| Formula | Space group | System | Theory | Shortest distance from Ru to the nearest Ru [Å] | Shortest distance from Ru to the nearest Ti [Å] | Shortest distance from Ru to the nearest Si [Å] | Shortest distance from Ti to the nearest Ti [Å] | Shortest distance from Ti to the nearest Si [Å] | Shortest distance from Si to the nearest Si [Å] |
|---|---|---|---|---|---|---|---|---|---|
| Si2Ti | Fddd, orthorhombic | randomly distributed Ru_Ti substitutional defects, Ti-site fraction 19%, overall site fraction 6.2/100 | PBEsol | 3.15 | 3.06 | 2.44 | 3.10 | 2.48 | 2.44 |